A (010) film of PtSi (about 7 Å thick, with Pd for the outermost Pt) was studied in r2SCAN meta-GGA, where its density of states within about 0.2 eV of the Fermi level equals 0.370 states/eV per atom.

Within DFT (PBE), a neutral In vacancy in Mo6InAs (Pm-3) (32-atom cell, from the pure elements) is found to have a formation energy of 1.33 eV.

Within DFT (PBEsol), the V_{Mg}× defect in half-Heusler MgCuBi (F4̄3m) (24-atom cell) is found to have a mean outward shift of the defect site's first shell of neighbours of -0.008 Å and a largest shift of a host atom of 0.055 Å.

The Zn_{In} defect in As2 Ga2 In1 P1 (P3m1) (1 in 4) was studied in rSCAN, where its calculated widest gap near the Fermi level equals 0.542 eV and its calculated gap between filled and empty levels equals 0.000 eV.

Within MACE-MPA-0+D3(BJ) (machine-learned potential), a sheet of MoSe2 (P21/m) (3 layers) is found to have a cleavage energy of 0.51 J/m2.

Within DFT-LDA, ordered CsPbCl₁.₅Br₁.₅ (Amm2) is found to have an electron effective mass of 0.24 m_e.

Within rev-vdW-DF2, HfTiSe2Te2 (Pm) is found to have a formation energy of -1.00 eV/atom.

Within DFT-LDA, Cu2 Nb1 Ti1 (100) (P2/m) (14.4 Å film) is found to have a density of states within about 0.2 eV of the Fermi level of 0.970 states/eV per atom.

Within DFT (PBE), the Nᵢ× defect in In3 N6 Sc2 Y1 (P3m1) (36-atom cell, from the pure elements) (remark: doubtful: it includes the strain energy of another functional's geometry) is found to have a formation energy of 2.97 eV.

Within r²SCAN+rVV10, ordered K₀.₅Na₀.₅Li₃PbO₄ (P1) (remark: doubtful) is found to have a hole mass (harmonic mean over directions) of 4.305 m_e.

Mo4 Ti1 (010) (Fmmm) (9.0 Å film) was studied in DFT (PBE), where its mean distance to the nearest neighbour equals 2.685 Å, its distance between the film's outermost nuclei equals 6.882 Å and its shortest distance between two atoms equals 2.658 Å.

Within DFT (PBE), Cd1 Ti2 (110) (I4/mmm) (6.1 Å film) is found to have a surface energy of 1.62 J/m2.